Crystal; Space group; Functional; Net moment [μB per atom]
scandium tantalate (ScTaO₄); No. 119; r²SCAN; 0.00
orthorhombic antiperovskite Ca₃AsN; -; GGA-PBE; 0.00
Be₃Ni₆W₂; No. 139; r²SCAN; 0.00
NiSeS; P213; r²SCAN+rVV10; 0.00
Ga₂Os₃B₂; No. 65; GGA-PBE; 0.00
Ba2CaAl3Si3; P-31m; r²SCAN; 0.00
Mn2SeS; R3m; r²SCAN; 0.00
Na3Gd3Hg2O8; C2/m; r²SCAN; 0.00